Crystal	Symmetry	Case	Functional	Remark	Ionization potential (IP) [eV]
Ba4P2O	Cmce	(110) surface, 16.2 Å film	HLE16	-	2.89
Ga2TeS	P-3m1	sheet, 4 layers	r2SCAN+D3(BJ)	-	5.54
Sr₂SiF₈(001) slab	#12	8.7 Å film	HSE06 hybrid DFT	-	7.79
InGa₅TeSe₅	-	neutral indium on the gallium site (site 1 of 5) in a sheet, 36-atom cell	r2SCAN meta-GGA	doubtful	5.76